Compound  Symmetry  Functional  DOS at the Fermi level [per eV per atom]
monoclinic Co2Sc3Si4  C2/m  r2SCAN  0.54
Ti9ZnGa2  P4/mmm  r2SCAN  0.88
tetragonal Cs2Lu2SSb2  I4/mmm  r2SCAN+rVV10  0.22
Ni3Pt  Cmmm  r2SCAN  1.22
Fr3Mn2O8  R-3m  r2SCAN+U  0.53
tetragonal Hf2InRu3  P4/mmm  r2SCAN  0.35
Ba2CuAu3Sb4  P-4m2  r2SCAN+rVV10  0.33
hexagonal AuCuGaMg3Y3  P-6  r2SCAN  0.61
tetragonal AlV2Zn  P4/mmm  r2SCAN  0.31
Rb3CuF7  P4/mbm  r2SCAN  0.59
tetragonal AgVZn2  P4/mmm  r2SCAN  0.32
monoclinic Pa3Pd2Si4  C2/m  r2SCAN  0.86